Calculated properties

CsRhS2 [R3m]
functional: r²SCAN
heat of formation: -0.89 eV/atom

antimony tritelluride [P-3m1], +3% uniaxial strain along [1-100]
functional: M05-2X
remark: doubtful
calculated minimum vertical band gap: 2.418 eV

Ta4ZnGaC2 [P-6m2]
functional: PET-OMAD-S (machine-learned potential)
atomic volume: 14.0 Å^3/atom

Sr2MoO5 [I4mm]
functional: HSE
electron effective mass: 6.06 mₑ

Ti2MoGe6 [C222]
functional: PET-OMAD-S (machine-learned potential)
B0: 134 GPa

PtGeS [Pca21]
functional: MACE-MPA-0 (machine-learned potential)
isotropic shear modulus μ (Hill approximation): 67.38 GPa
polycrystalline Young's modulus (Hill): 176.6 GPa
νH: 0.311
polycrystalline longitudinal sound velocity: 5.084 km s⁻¹
vt (polycrystal): 2.665 km s⁻¹
ΘD (elastic): 341.9 K

Ba3As2S8 [P-3m1]
functional: GGA-PBEsol
electron effective mass: 0.34 mₑ

TiSi3O8 [P2/m], +1.5% biaxial strain in the (001) plane
functional: revTPSS
atomic volume: 8.7 Å^3/atom

La2Ti2HfZrPt4 [C222]
functional: r²SCAN
B0: 124 GPa

Nb2Mo3Se10 [Cm], at 3 GPa
functional: rVV10
remark: doubtful: the average over energy may be far from the value at the Fermi level itself, and can even change the other way
DOS within ~0.4 eV of EF: 0.327 states/eV per atom

MgHgZn8Se6Te4 [C2]
functional: HSE
crystallographic density Dx: 5.467 g/cc
mean nearest-neighbor separation: 2.539 Å
lattice parameter a: 5.935 Å
unit-cell parameter b: 29.87 Å
length of lattice vector c: 5.934 Å
angle β between the conventional lattice vectors a and c: 90.24 degrees

CsTcF6 [R-3m], -3% biaxial strain in the (0001) plane
functional: PBEsol+DMFT
calculated VBM–CBM gap: 0.61 eV